* Sn3Si8Ge (P31m): GGA-PBEsol energy of mixing from SnGe3 and SnSi3 in the P3m1 structure 5.811 meV/atom